Computed values

AsPSeTe2 (space group R3m, No. 160) / PBE+D2 (remark: doubtful: it includes the strain energy of another functional's geometry) / formation energy 0.0 eV/atom
CaC2-type BaO2 / DFT-PBEsol / formation energy -2.0 eV/atom; vs measured: formation enthalpy -634 kJ/mol, or -2.19 eV/atom (298 K)
TiGa8 (space group I4/mmm, No. 139) / AM05 (remark: doubtful: it includes the strain energy of another functional's geometry) / formation energy -0.1 eV/atom
PbGeO2 (space group P4/nmm, No. 129) / WC (remark: doubtful: it includes the strain energy of another functional's geometry) / formation energy -1.1 eV/atom
BaHg2Si2Se7 (space group Pc) / DFT-PBEsol / formation energy -0.6 eV/atom
SiGe5Sb8 (space group Pm, No. 6) / DFT-PBEsol / formation energy 0.3 eV/atom
FeNi2TeO6 (space group R3, No. 146) / PBE+U / formation energy -1.4 eV/atom
VMoN2 (space group P-6m2, No. 187) / DFT-PBE / formation energy -0.8 eV/atom